Computed values

Formula; Case; Theory; Remark; Result
t-ZrO2 (110) slab in vacuum (P42/nmc, 6 cation layers); 2 adsorbed H2O per face per 26 Å² surface unit cell, indices based on a 3.6 × 3.6 × 5.2 Å unit cell; one-shot HSE06 on r²SCAN+rVV10 orbitals and geometries; "not checked against measurements; sensitive to the arrangement of H; the k-mesh can miss a band edge"; electron affinity from the bulk CBM, averaged over both surfaces 1.02 eV
free-standing (100) slab of monoclinic (P21/c) HfO2 with 2 cation layers; clean slab; r²SCAN+rVV10; "not checked against measurements; the k-mesh can miss a band edge"; electron affinity from the bulk CBM, averaged over both surfaces 3.14 eV
polar o-phase (Pca21) Hf0.5Zr0.5O2 (001) film with 6 layers of metal ions and vacuum on both sides; polar c axis, layer-by-layer Hf/Zr ordering, coverage of 3 H2O on each face with 1 H⁺ relocated from the positive to the negative face, both per 26 Å²; HSE06 on r²SCAN+rVV10 geometries; "not checked against measurements; some molecules are loosely bound and turn easily; sensitive to the arrangement of H; the k-mesh can miss a band edge"; "electron affinity χ of the positively poled surface, referenced to the bulk conduction band minimum 1.42 eV; EA (bulk band edge, negative polar face) 0.36 eV"